Task: estimate the rMS-RPBEl result for a neutral O interstitial in tetragonal Al₆CuTa in P4/mmm, #123 (supercell size: 32 atoms).
Answer: N(E) within ~0.4 eV of EF 0.455 states/eV per atom

Task: estimate the HSE12s result for a neutral Al vacancy (site 2 of 2) in triclinic Al₃Ba₂ in P1̄, #2 (supercell size: 30 atoms).
Answer: N(E) within ~0.4 eV of EF 0.522 states/eV per atom

Task: estimate the SOGGA result for Cl substituting for As in NiAs-type AlAs in P63/mmc (1 in 18).
Answer: N(E) within ~0.4 eV of EF 0.174 states/eV per atom

Task: estimate the rev-vdW-DF2 result for a neutral Au vacancy in hexagonal Ga₂InAu₂ in P6₃/mmc, #194 (supercell size: 30 atoms).
Answer: N(E) within ~0.4 eV of EF 0.370 states/eV per atom

Q: What does GGA-PBEsol give for Ti incorporated on the Nb sublattice (next to 2 Au and 12 Nb) in tetragonal Au₂Nb₃ in I4/mmm, #139 (1 out of 15)?
A: The N(E) within ~0.4 eV of EF is 0.691 states/eV per atom.

Q: What does v2-sregTM give for trigonal Cu₂AuY₃Mg₃ in P31m, #157?
A: The N(E) within ~0.4 eV of EF is 0.858 states/eV per atom.

Task: estimate the HISS result for Zn substituting for Al in Ni5Al in Cmmm (1 in 6).
Answer: N(E) within ~0.4 eV of EF 0.237 states/eV per atom, DOS spin polarization near EF -10.62 %, net magnetic moment of the simulation cell (spin only) 18.66 μ_B and largest single-site spin moment (m_max) 0.877 μ_B

Q: What does GGA-PBEsol give for trigonal MoW₇Nb₂Ta₂ in P3m1, #156?
A: The N(E) within ~0.4 eV of EF is 0.480 states/eV per atom.

Q: What does GGA-PBEsol give for rhombohedral Ni₃Pu in R3̄m, #166?
A: The N(E) within ~0.4 eV of EF is 2.133 states/eV per atom, the DOS spin polarization near EF is 70.64 % and the largest single-site spin moment (m_max) is 4.519 μ_B.

Task: estimate the GGA-PBEsol result for In incorporated on the Ga sublattice in tetragonal GaRu in P4/mmm, #123 (12.5% In-doped, under -1.5% (001) epitaxial strain).
Answer: N(E) within ~0.4 eV of EF 0.830 states/eV per atom

Q: What does SCAN+rVV10 give for orthorhombic Ni₃IrCo₂GeSi₅ in Pmm2, #25?
A: The N(E) within ~0.4 eV of EF is 0.313 states/eV per atom, the DOS spin polarization near EF is -18.76 % and the largest single-site spin moment (m_max) is 0.704 μ_B.

Q: What does DFT-LDA give for tetragonal PdZr₂Si₂ in P4/mbm, #127?
A: The N(E) within ~0.4 eV of EF is 0.428 states/eV per atom.